Computed values

Compound & Symmetry & Case & Theory & Result \\
\hline
orthorhombic ordered Hf$_{0.5}$Zr$_{0.5}$N (010) & Pmmn, #59 & 6.8 Å thick film & r2SCAN & electron work function 2.04 eV \\
Ca4Pd2N & I4/mmm & F substituting for N, 1 in 5 & r2SCAN & DOS within ~0.4 eV of E$_F$ 0.444 states/eV per atom \\
rhombohedral Mg$_2$Y$_3$CrS$_8$ & R$\bar{3}$m, #166 & neutral vacant Mg site (VMg), pure-element reservoirs, 28-atom supercell & r2SCAN & E$_f$ 5.73 eV \\
rhombohedral Sc$_4$RhInGa$_2$ (11$\bar{2}$0) & R$\bar{3}$m, #166 & 4.7 Å thick film & r2SCAN & DOS within ~0.2 eV of E$_F$ 0.892 states/eV per atom \\